DFT results

rutile TiO2 supercell (8 formula units) containing 1 oxygen vacancy and 1 Mg substituting for Ti, lowest arrangement found, (110) film clamped to the lattice of SnO2, space group P1, the ideal rutile cell's axes a ≤ b, single domain at 0 K and fixed strain by r2SCAN+rVV10 with PBEsol's Born charges and ε∞ (remark: this method missed its lab check; for one orientation of the dopants; the cell is polar, so this may be a frozen ferroelectric's response; undoped rutile TiO2 comes out much too soft) → lowest principal static dielectric constant 28.9, second-largest principal static dielectric constant 33.0, largest eigenvalue of the static dielectric tensor 46.0